PBEsol predicts that the (112̄0) face of In₂AlAsSb₂ (P3m1) (4.5 Å film) has an electron affinity of 3.57 eV. LDA predicts that an isolated sheet of GeSb₂Se₂Te₂ (remark: doubtful) has an electron affinity of 4.35 eV.